formula; symmetry; system; method; result
YSn3N4; P63/mmc, #194; -; BEEF-vdW; near-Fermi-level density of states (DOS, window half-width ≈ 0.4 eV) 0.108 states/eV per atom
C20H12As4S4; C2/c; -; PET-MAD-S 1.6+D3(BJ) (machine-learned potential); formation enthalpy 0.08 eV/atom
ScNi2Si3; I4/mmm, #139; +2% uniaxial strain along [100]; N12; volume 13.7 Å3/atom
B2 TiRu; -; -; HISS; "near-Fermi-level density of states (DOS, window half-width ≈ 0.2 eV) 0.141 states/eV per atom; modulus of rigidity (Hill average) 150.7 GPa; E_VRH 377.9 GPa; C11 527.1 GPa; C12 119.7 GPa; C44 123.0 GPa"